First-principles data

Calculations on tetragonal SrPb2SnO in P4/mmm, #123 with r2SCAN (remark: doubtful: the cell and its end members may not have kept one structure) yield a mixing enthalpy with respect to Pm-3m Sr3SnO and Pm-3m Pb3SnO of -92.76 meV per atom.